[DFT (PBE)] ordered In0.5Ga0.5Se, nanosheet (remark: doubtful): E_vac − E_CBM = 3.87 eV
[DFT (PBEsol)] SnPtS2Se2, nanosheet: E_vac − E_CBM = 4.73 eV
[DFT (PBE)] BN (boron nitride), nanosheet, isotropic in-plane strain of +2%: E_vac − E_CBM = 1.39 eV
[DFT (PBEsol)] SnBrI, nanosheet (remark: doubtful): E_vac − E_CBM = 3.87 eV
[WC] GeSSe, sheet (remark: doubtful): E_vac − E_CBM = 5.68 eV
[DFT-LDA] ordered In0.375Ga0.625Se, nanosheet, isotropic in-plane strain of -2% (remark: doubtful): E_vac − E_CBM = 3.87 eV
[DFT-LDA] InSbSeTe2, sheet, -1% biaxial strain in its plane (remark: doubtful): E_vac − E_CBM = 5.10 eV
[r2SCAN meta-GGA] Ge2PBr, nanosheet (remark: doubtful: the k-points may have missed a band edge, or a crossing of bands): E_vac − E_CBM = 4.15 eV
[r2SCAN meta-GGA] PbSb2Te4, nanosheet: E_vac − E_CBM = 4.27 eV
[rSCAN] GeSb2Te4 (GST124), nanosheet, isotropic in-plane strain of +1% (remark: doubtful): E_vac − E_CBM = 4.38 eV
[DFT (PBEsol)] BiInTe3, nanosheet (remark: doubtful): E_vac − E_CBM = 4.68 eV
[HSE06@PBE] SbNbC2, sheet, -2.4% uniaxial strain in its plane, at right angles to a shortest lattice vector (remark: doubtful): E_vac − E_CBM = 4.84 eV
[WC] SnSe (tin monoselenide), nanosheet, isotropic in-plane strain of +1.5%: E_vac − E_CBM = 3.69 eV
[DFT (PBEsol)] SnSSe, nanosheet, isotropic in-plane strain of -1% (remark: doubtful): E_vac − E_CBM = 5.34 eV
[HSE06@PBE] W2MoSe6, sheet, on the lattice of W2MoS6: E_vac − E_CBM = 3.24 eV
[r2SCAN meta-GGA] InS (indium monosulfide), nanosheet, ε = +2.4% along the shortest lattice translation, zero transverse strain: E_vac − E_CBM = 4.44 eV
[HSE06@PBE] MoS2 (molybdenum disulphide), nanosheet, isotropic in-plane strain of +1.2%: E_vac − E_CBM = 4.10 eV
[HSE06 hybrid DFT] PbCl2 (lead(II) chloride), nanosheet, isotropic in-plane strain of +3%: E_vac − E_CBM = 3.92 eV
[HSE06 hybrid DFT] ordered Ge0.5Sn0.5Se2, nanosheet, isotropic in-plane strain of +2.4%: E_vac − E_CBM = 5.40 eV
[PW91] ordered GaSe0.5S0.5, nanosheet (remark: doubtful): E_vac − E_CBM = 4.25 eV
[vdW-DF-cx] ordered W0.5Mo0.5Te2, nanosheet: E_vac − E_CBM = 3.87 eV
[DFT (PBE)] MoSeTe, sheet (remark: doubtful): E_vac − E_CBM = 4.01 eV
[DFT (PBEsol)] Hf2Sn2TeS3Se4, nanosheet, isotropic in-plane strain of +1%: E_vac − E_CBM = 5.75 eV
[PW91] KBiCl4, nanosheet: E_vac − E_CBM = 4.86 eV